Mo(CO)6 on hydroxylated α-cristobalite SiO2(101) with 4.9 Q3 silanols per nm², molecular adsorption, coverage 0.61 nm⁻² by RPBE-D3//r2SCAN+rVV10 (remark: the same calculation in r2SCAN+rVV10 missed its lab check) -> energy of adsorption, negative when adsorption is favorable -0.47 eV
β-Si3N4, Al on the Si site, total spin moment of 1 μB in the 0 charge state and 0 μB in the -1 charge state by DFT-HSE06 (remark: such values missed their lab check) -> effective phonon energy ħΩ in charge state 0, along the 0/-1 configuration coordinate 59 meV, energy released on relaxing charge state -1 from the equilibrium geometry of charge state 0 to its own 0.87 eV, mean number of phonons emitted (Huang–Rhys factor) on relaxing in charge state -1 from the charge 0 geometry 11, effective phonon energy ħΩ in charge state -1, along the 0/-1 configuration coordinate 70 meV, emission bandwidth at 0 K for electron capture by a center of charge 0 0.65 eV
clean RuAl(110), surface Ru atom (bonded to 6 Al and 4 Ru, and to C of the adsorbate; 0.1 Å above the adsorbate-free surface's top heavy atom) beside reacted SiMe3(OMe) (split into C3H9OSi (on Al and Ru) and CH3 (on Al and Ru)), 1.00 nm⁻² coverage by PBEsol ΔSCF on r2SCAN+rVV10 geometries (remark: its lab check passed, but had no case like this; its calibration, in a metal, may not carry over; other products may be lower) -> ruthenium 3d5/2 electron binding energy below the Fermi level after calibration against a single experimental peak 278.80 eV
amorphous InGaZnO4 quenched at 3 K/ps, O atom (bonded to 2 In and 2 Ga at 1.92 to 2.25 Å), defect-free, melt-quenched sample 1 by DFT-r2SCAN (remark: such values missed their lab check; a learned potential made the glass) -> ¹⁷O C_Q -1.63 MHz, electric field gradient asymmetry parameter 0.18
aqueous [Zn(C2HO4)(H2O)4]⁺, octahedral, singlet, ligand bound by 2 carboxyl O, protonated at carboxyl O; ligand, in any protonation state: oxalate by B3LYP-D4/C-PCM with no outer waters -> highest vibrational wavenumber in the harmonic approximation 3825 cm⁻¹
Mo(110) (clean surface), Cl atom (in Cl4Ta; bonded to Ta, and to Mo of the surface; one of 2 alike) of the adsorbed product of the step TaCl5 → TaCl4* + Cl*, 0.89 nm⁻² coverage by r2SCAN ΔSCF on r2SCAN+rVV10 geometries (remark: its lab check passed, but had no case like this; the product may have lower forms) -> chlorine 2p3/2 electron binding energy below the Fermi level after calibration against a single experimental peak 199.11 eV
Co [P63/mmc], free-standing 0.64 nm thick (10-10) film, 6 atomic layers, both faces Co-terminated and cut 0.71 Å above the next layer, 300 K, current along [0001] by r2SCAN on rescaled PBEsol geometries (remark: not checked against measurements) -> width-normalised Sharvin conductance G_Sh/W 7.60 G₀/nm, ballistic Landauer conductance per cross-sectional area G/A 0.915 ×10¹⁵ S/m², ballistic conductance per area normalized to the bulk value 0.670, conductivity relative to bulk at the same constant relaxation time 0.722, majority-spin ballistic conductance fraction G_maj/(G_maj + G_min) 52 %
hydroxylated bixbyite Y2O3(111) surface with 3.1 bridging OH/nm², band of the bend of OH bonded to three Y (the lower in wavenumber of 2 such; 6 modes per cell), computational cell 1.9 nm² in area by rev-vdW-DF2 (remark: such values missed their lab check in r2SCAN+rVV10) -> intensity-weighted band center in the harmonic approximation 497 cm⁻¹
N on O's site in amorphous In-Ga-Zn oxide (In:Ga:Zn = 2:1:3), at an O site originally bonded to Zn at 1.94 Å, Zn at 1.97 Å, In at 2.12 Å, In at 2.27 Å by HISS (remark: a learned potential made the glass; not checked against measurements, and a related check on crystals missed; a single hole may be bound too weakly; one site in one model) -> trap depth E_c − E_t (+/0) 1.25 eV, trap depth E_c − E_t (0/-) 1.12 eV, trap level E_t − E_v (+/0) 1.90 eV, trap level E_t − E_v (0/-) 2.03 eV
anatase TiO2 with 3 Ge for Ti in 8 formula units, one quasi-random cell, stress-free, space group P2 by r2SCAN+rVV10 (remark: not checked against measurements) -> mean bond distance around Ge 1.893 Å, effective CN of Ge atoms 6, mean bond distance around Ti 1.943 Å, effective CN of Ti atoms 6
aqueous cleavage of the Sn-O bond of Sn(CH3)(OH)2-OSn(OH)2CH3 (a cluster model of a tin-oxo resist) by OH⁻, hydrolysis reaction, 3 additional explicit waters, etchant concentration 1 mol/L by PBE0-D3(BJ)/SMD//B3LYP-D4 (remark: this method missed its lab check; no saddle was found, so a constrained structure stands in for it; includes the metal's uptake of water; the metal may hold too few waters; forms with a further bridge, which can be much lower, were left out) -> transition-state Gibbs energy with respect to the separated reactants (Sn–O scission, 25 °C) -18.0 kJ mol⁻¹
CoPtO2 [R-3m], r2SCAN structure by r2SCAN with spin–orbit coupling + Boltzmann transport with a constant mean free path (remark: the same calculation in r2SCAN missed its lab check; the mean Hall coefficient's sign depends on the scattering that is assumed; may not be converged; so anisotropic that a polycrystal's value can lie far from the mean; numerically unsure, as it hardly conducts in one direction) -> normal Hall coefficient at 295 K (low field along a, negative for n-type conduction) -0.818 ×10⁻¹⁰ m³/C, low-field ordinary Hall coefficient R_H at 295 K for B ∥ c -2.21 ×10⁻¹⁰ m³/C, orientationally averaged weak-field ordinary Hall coefficient at 295 K -1.28 ×10⁻¹⁰ m³/C
thermal ALD of Rh on Rh(111) from Rh(EtCp)(CO)2, then H2, doses: 10 Pa for 2 s then 100 Pa for 10 s, with 5 s purges by a mean-field microkinetic model on r2SCAN+rVV10//rev-vdW-DF2 (worse than guessing on published processes) (remark: this model missed its lab check; the model has no sink for the precursor's carbon, so any that stays limits growth; the slab's lower magnetic state isn't used; no growth of Rh; that may be false, as this functional puts deposition too far uphill; not yet steady) -> net GPC (Rh, 100 °C) 0.034 atoms/nm²
six-coordinated surface site of ScF3(100), reaction Sc(CH3)* + 2 F* → Sc vacancy + ScF2(CH3)(g) at a top Sc atom (originally bonded to 6 F), periodic surface cell, 1.62 nm² in area by HSE06-D3(BJ)//r2SCAN+rVV10 (remark: not checked against measurements; includes a rearrangement of the surface; the vacancy's form may be peculiar to r2SCAN+rVV10) -> desorption energy of the volatile etch product 5.06 eV
monoclinic HfO2 [P21/c], Au on Hf's site by r2SCAN with HSE06 band edges (remark: a charge may not be stable) -> ZPL energy for hole capture by the -2 charge state 3.28 eV, reorganization energy for hole capture by the q = -2 defect 1.07 eV, avg. phonon energy (h⁺ capture at q = -2) 61 meV, lower bound on the Huang–Rhys factor S for hole capture in charge state -2 17.5, classical hole capture barrier (q = -2) 1.14 eV, emission FWHM at room temperature for hole capture in charge state -2 0.66 eV
the gas-phase reaction V(NtBu)H3 → V(NtBu)H2 + H by a collision-limit estimate on PBE0-D3(BJ) (remark: not checked against measurements) -> log10 of the upper limit to the high-pressure-limit rate constant (s⁻¹) at 200 °C -6.2, log10 of the upper limit to the high-pressure-limit rate constant (s⁻¹) at 300 °C -2.1, log10 of the upper limit to the high-pressure-limit rate constant (s⁻¹) at 400 °C 0.8
GeH4 adsorbed on a freestanding MoS2 monolayer with one S vacancy per 16 top-layer S sites, molecular adsorption, coverage 0.72 nm⁻² by r2SCAN+rVV10 -> shortest nonbonded Ge···S distance between adsorbate Ge and surface S 3.90 Å, largest Δr(Ge–H) upon adsorption 0.003 Å
4H-SiC(11-20):H, reaction SiHCl(g) + H* → SiH2Cl* (insertion in a surface bond) at a surface Si atom, slab model with a 1.07 nm² lateral cell by rev-vdW-DF2//r2SCAN+rVV10 (remark: not checked against measurements) -> activation barrier relative to the adsorbed state 0.38 eV, transition state energy with respect to the isolated reactants -0.36 eV, reverse activation barrier E_a(rev) 1.55 eV
gaseous MoI, name: molybdenum monoiodide by ωB97M-V//ωB97X-D3(BJ) -> cation relaxation energy (E_relaxed − E_neutral geometry) -0.03 eV, change in anion energy upon geometry optimization from the neutral structure -0.20 eV
single interstitial Mg atom in a-MgSiO3, charge state +2, E_F at midgap, averaged over the lowest-energy site of each cell by HSE06 on r2SCAN geometries (remark: not checked against measurements; a learned potential made the glass; the glass settled further in some cells) -> incorporation energy relative to an isolated Mg atom -4.20 eV
adsorbed IrF6 on the Si-terminated (011) facet of IrSi (axes chosen so that b < a < c) by rev-vdW-DF2 -> zero-point energy change on adsorption (ΔZPE) -0.02 eV, net Bader charge of the adsorbate -1.84 e, ΔΦ (after minus before adsorption) at one adsorbate per 1.57 nm² 1.46 eV, largest harmonic frequency of the adsorbed species 632 cm⁻¹
body-centered cubic Ta, substitutional Cr by DFT-PBEsol -> solute local moment 0.0 μB, total magnetization change on defect formation 0.0 μB
bilayer of a-SiO2 on top of a-InGaZnO4, O atom (bonded to 2 In at 1.97 to 2.01 Å and 1 Zn at 1.98 Å; 3.7 Å from the defect's centre; 1.0 Å into the amorphous InGaZnO4 from the interface) at an O vacancy with added H (charge +2; spin moment 1 μB; 1.4 Å into the amorphous InGaZnO4 from the interface) in a stack by PBEsol ΔSCF on HSE06 geometries (remark: atoms' shifts narrowly missed their lab check; one small model of the interface; the mean of any spin-split line; includes a wider rearrangement of the stack; atoms move off their sites; the passivant doesn't stay bonded at the defect) -> O 1s chemical shift from the average binding energy in the bulk-like region of the amorphous InGaZnO4 in the absence of the defect 0.17 eV
proton bound to O at the 180° domain wall on (11-20) in R3c LiTaO3, Y-type wall, q = +1, defect at (0.625, 0.875, 0.25) in the rhombohedral cell of the paraelectric parent, 81 Å² of wall per defect by HSE06 on r2SCAN+rVV10 geometries (remark: not checked against measurements) -> domain-wall propagation barrier in the absence of the defect, at equal wall area 0.099 eV
cyclo[CH(SiH)CHCHCHCH]* → cyclo[CH(Si)CHCHCHCH]* + H* on Si-terminated C54-TiSi2(111) by harmonic transition-state theory on optB88-vdW//rev-vdW-DF2 (remark: the same calculation in rev-vdW-DF2 missed its lab check on barriers) -> base-10 logarithm of the forward reaction rate constant in s⁻¹ at 200 °C 7.5, base-10 logarithm of the forward reaction rate constant in s⁻¹ at 300 °C 8.5, base-10 logarithm of the forward reaction rate constant in s⁻¹ at 400 °C 9.1, base-10 logarithm of the per-site reverse rate constant in s⁻¹ at 300 °C and unit coverages 11.2
a Si dangling bond (backed by two Si and one O) near the interface of SiO2 on Si(001), 1.2 Å into the Si from interface 1, total charge 0, reaction: Si• + H2O → Si-OH + H by DFT-HSE06 (remark: one path at one site in one model; the released atom ends up bonded, not free; an end point may not be fully relaxed; the path dips below its start; not checked against measurements) -> E_IS relative to neutral DB + H2O(g) -0.12 eV
gas-phase dissociation Ir(cod) → Ir + cod, cod: 1,5-cyclooctadiene by ωB97M-V//ωB97X-D3(BJ) (remark: not checked against measurements; far from the other functionals; includes a large, rough spin-orbit shift) -> bond dissociation energy (BDE) at 0 K 2.99 eV
C [Fd-3m], glide on (111) with slip vector 1/6[11-2], glide set, p = 10×10²⁰ cm⁻³ by HSE06 on r2SCAN geometries (remark: not checked against measurements) -> γ_us (normal relaxation only) 5579 mJ/m², generalised stacking fault energy at complete slip, with relaxation restricted to the normal direction 305 mJ/m²
reaction of Ge(OH)3-OH with HF in water that breaks the Ge-O bond, with 3 extra explicit water molecules and 1 M etchant, via an associative route by PBE0-D3(BJ)/SMD//B3LYP-D4 (remark: this method missed its lab check; the change with temperature is unreliable) -> base-10 logarithm of the per-bond Eyring rate in s⁻¹ at 80 °C and an etchant concentration of 1 mol L⁻¹ 5.5
gaseous Ga2(C2H4S2)2(Me)2 (C2H4S2 has SMILES [S-]CC[S-]), from the crystal with space group P-1, 1 formula unit per primitive cell by rev-vdW-DF2 (remark: a free molecule has an imaginary mode) -> total dipole moment 0.00 D, lowest harmonic wavenumber 13 cm⁻¹, average gallium–sulfur bond length 2.350 Å, average gallium–carbon bond length 1.964 Å
clean GaAs(001)-(2×4)β2, reaction Ga(CH3)3(g) → Ga(CH3)2* + CH3* (dissociative adsorption) at the two atoms of one dimer (bare As and bare As), first-layer dimer, supercell area 2.55 nm² by r2SCAN+rVV10 -> product-state bond length of the newly formed Ga–As bond 2.48 Å, product-state bond length of the newly formed C–As bond 1.97 Å
wurtzite AlN with Mg on 8.33% of the cation sites and Hf on 8.33% of the cation sites, (0001) film at -1% biaxial strain, one quasi-random Al40Mg4Hf4N48 cell by r2SCAN+rVV10 -> density 4.125 g/cm^3, effective polar phonon frequency (⊥ c) 657 cm⁻¹, effective polar phonon frequency parallel to c 566 cm⁻¹